DFT results

pristine (-111) facet of m-ZrO$_2$, surface Zr atom (bonded to 6 O, and to Xe of the adsorbate; 1.2 Å below the adsorbate-free surface's top heavy atom) beside reacted XeF2 (split into Xe (on Zr) and 2 × F (on Zr)), coverage 0.75 × 10¹⁴ cm⁻² by r2SCAN on r2SCAN+rVV10 geometries (remark: other products may be lower) -> net Bader charge of the zirconium atom in the ground state 2.60 e, final-state Bader charge of Zr, including the core-hole charge 2.63 e